First-principles data

| Crystal | Symmetry | Functional | Mean electron mass [m_e] |
|---|---|---|---|
| KNaSr$_2$Cl$_6$ | R3, No. 146 | mBJ | 2.03 |